r²SCAN+U gives CuFe2V3O12 in P-1 a density ρ of 3.73 g/cc and a formation energy ΔEcp relative to the most competing phases of 31 meV atom⁻¹. the RPA on formation and cohesion (on r²SCAN's orbitals) predicts that CaMg2P2 in P-3m1 has a RPA atomization energy per atom of 3.35 eV/atom and an ACFDT-RPA formation energy of -1.15 eV/atom. r²SCAN+rVV10 gives LiHg2GaS4 in I-4 a volume of 22.3 Å³/atom. r²SCAN+rVV10 predicts that ZnVAs2S6 in C2 has a net spin moment of 0.00 Bohr magnetons per atom.